DFT results

* Ca3AlO (space group Pm-3m): HSE03 lowest zone-centre optic mode frequency (negative when imaginary) 152.0 cm^-1